First-principles data

[DFT (PBEsol)] Y8GaAl2 (P-1), neutral Y interstitial, 33-atom cell: D(E) averaged from about 0.4 eV below to about 0.4 eV above EF = 1.028 states/eV per atom
[optB86b-vdW] Pd3AgCu2 (P4/mmm), neutral Ag vacancy, 24-atom cell (remark: doubtful): D(E) averaged from about 0.4 eV below to about 0.4 eV above EF = 1.213 states/eV per atom
[SOGGA] α′-Ag3In (Pm-3m), Pd substituting for Ag, 1 in 24 (remark: doubtful): D(E) averaged from about 0.4 eV below to about 0.4 eV above EF = 0.316 states/eV per atom
[DFT (PBEsol)] Sc3GeS2 (P-3m1, no. 164): D(E) averaged from about 0.4 eV below to about 0.4 eV above EF = 0.471 states/eV per atom
[DFT-LDA] ScFe2CP (Cmcm, no. 63): D(E) averaged from about 0.4 eV below to about 0.4 eV above EF = 0.610 states/eV per atom
[r2SCAN meta-GGA] CaMgCu (P4/nmm, no. 129), neutral C in an interstitial position, 48-atom cell: D(E) averaged from about 0.4 eV below to about 0.4 eV above EF = 0.547 states/eV per atom
[DFT (PBEsol)] InAlSe2 (I4/mcm): D(E) averaged from about 0.4 eV below to about 0.4 eV above EF = 0.117 states/eV per atom
[DFT-LDA] güggenite (MgCu2O3), substitutional P impurity at the Mg site, 12.5% P: D(E) averaged from about 0.4 eV below to about 0.4 eV above EF = 0.438 states/eV per atom